| crystal | symmetry | system | theory | remark | result |
|---|---|---|---|---|---|
| a Si dangling bond (backed by three Si) near the interface of SiO2 on Si(001) | - | 0.7 Å into the Si from interface 2, total charge +1, reaction: Si-H + H in a bond of the channel → bare Si + H2 | HSE06 + transition-state theory with a kT/h prefactor | one path at one site in one model; an end point may not be fully relaxed; the reactants have a lower arrangement; this method missed its lab check | log10 of the zero-point-corrected forward rate per second (at 125 °C) 5.3; log10 of the zero-point-corrected forward rate per second (at 400 °C) 8.7 |
| tellurantimony (Sb₂Te₃) | - | interstitial O atom (Oᵢ) | DD-RSH-CAM | - | distance from the O atom to its nearest neighbour, Te (charge 0) 1.93 Å; distance from the O atom to its nearest neighbour, Sb (charge -2) 2.11 Å |
| aqueous HF + H₃O⁺ etch step on SiN_x (cage cluster Si₄(NH)₆, Si-N bond broken at corner Si(NH₂)-NH, other corners H-passivated) | - | 1 M pre-complexed etchant, +3 explicit H2O, associative route, alternative to the lowest route found | LC-ωPBE-D3(BJ)/SMD//B3LYP-D4 | this method missed its lab check; ωB97M-V's Si-N barriers are far below those from measured etch rates | Gibbs energy barrier at 25 °C (largest rise from the reactants or any minimum reached first) 26.7 kJ/mol |
| N₂H₄(ads) → NH₂NH(ads) + H(ads) on Mo(110) at an O precoverage of 8.0 nm⁻² | - | surface cell area 1.12 nm² | harmonic transition-state theory on optB88-vdW//rev-vdW-DF2 | the same calculation in rev-vdW-DF2 missed its lab check on clean surfaces' barriers; the barrier may be too high, as the path starts above the reactants' lowest state | log10 of the forward rate constant in s⁻¹ (200 °C) 2.0; log10 of the forward rate constant in s⁻¹ (300 °C) 3.8; log10 of the forward rate constant in s⁻¹ (400 °C) 5.1; log10 of the backward rate constant in s⁻¹ (300 °C, per site at unit coverages) -2.5 |
| gas-phase ion-pair dissociation e⁻ + ZrCl(NH₂) → Zr(NH₂)⁺ + Cl⁻ + e⁻ | - | - | PBE0-D3(BJ)//ωB97X-D3(BJ) | not checked against measurements; a ground state's spin is unsure | thermochemical threshold energy at 0 K 7.71 eV |
| rutile TiO2 with 1 Al for Ti and 1 interstitial H in 8 formula units | - | lowest arrangement found, (110) film clamped to the lattice of RuO2, space group P1, the ideal rutile cell's axes a ≤ b | r²SCAN+rVV10 | not checked against measurements | lattice constant a 4.444 Å; lattice constant b 4.530 Å; lattice constant c 3.106 Å; volume per formula unit 31.26 Å³; largest deviation of a cell angle from 90° 1.3 degrees |
| an isolated pair of neutral As and Os atoms | - | lowest electronic state found, spin-unrestricted | scalar-relativistic r²SCAN | - | net number of unpaired spins (0.35 Å apart) 1; net number of unpaired spins (0.4 Å apart) 3; net number of unpaired spins (0.45 Å apart) 3; net number of unpaired spins (0.5 Å apart) 1; net number of unpaired spins (0.6 Å apart) 1; net number of unpaired spins (0.7 Å apart) 1 |
| m-HfO₂(1̄11) surface with mixed hydroxylation, 2.3 bridging and 2.3 terminal OH per nm² | - | reaction O-H* + Hf(OtBu)4 → O-Hf(OtBu)3* + tBuOH (first ligand exchange), 1.31 nm² surface cell | ωB97M-V//r²SCAN+rVV10 | r2SCAN+rVV10 missed its lab check on barriers; a higher saddle may lie on the way; crowded by its periodic images | activation barrier (from the adsorbed state) 1.29 eV; transition-state energy (relative to the separated reactants) -2.47 eV; reverse barrier (from the adsorbed products) 0.50 eV |
| hydrogen-terminated 4H-SiC (0001̄) with bilayer-height steps | - | reaction CH4(g) + H* → CH3* + H2(g) (exchange with a surface group; the two bonds swap partners) at a surface Si atom at a step's edge, 2.62 nm² surface cell | transition-state theory on HSE06-D3(BJ)//r²SCAN+rVV10 | not checked against measurements | log10 of the rate of crossing the barrier in s⁻¹ (from the gas at 1 Torr, per free site, 1100 °C) -8.6; log10 of the rate of crossing the barrier in s⁻¹ (from the gas at 1 Torr, per free site, 1350 °C) -6.6; log10 of the rate of crossing the barrier in s⁻¹ (from the gas at 1 Torr, per free site, 1600 °C) -5.1 |
| amorphous In-Zn oxide (In:Zn = 2:1) | - | O atom (bonded to 3 In and 1 Zn; 3.26 Å from the defect) at an O vacancy holding one H (charge +1; as H on metal; the missing O was bonded to 3 In and 1 Zn; nearest metals Zn at 2.2 Å, In at 2.2 Å, In at 2.3 Å, In at 2.3 Å and Zn at 3.4 Å) | HSE06 on r²SCAN geometries | such values missed their lab check; a learned potential made the glass | quadrupole coupling C_Q of ¹⁷O -2.18 MHz |
| 2H-MoTe2 | P63/mmc | interstitial Cu | r²SCAN+rVV10 with HSE06 band edges | a lower state may be missing | highest stable charge 1 e; lowest stable charge 0.00 e |
| hydroxylated anatase TiO₂(001) with 4.7 × 10¹⁴ terminal OH cm⁻² and 3.1 × 10¹⁴ adsorbed HF cm⁻² | - | reaction HF(g) → HF(surface, split or whole), 1.28 nm² surface cell | r²SCAN+rVV10 | not checked against measurements | mean reaction energy (from zero up to this coverage) -1.30 eV; mean reaction energy (from 1.6 per nm² up to this coverage) -1.30 eV |